Calculated properties

amorphous SiO₂ surface at a coverage of 4.1 Si-CH₃ groups per nm², C atom (in C4H10Al; bonded to 2 H, C and Al; one of 2 alike) of reacted AlEt3 (split into C4H10Al (on O) and C2H5 (on Si)), adsorption density 0.69 nm⁻² by r²SCAN ΔSCF on r²SCAN+rVV10 geometries (remark: its lab check passed, but had no case like this; one small patch, and a learned potential made the glass; other products may be lower) → C 1s XPS peak position on a binding-energy scale zeroed at the adsorbate-free surface's vacuum level and calibrated with one measured line 289.10 eV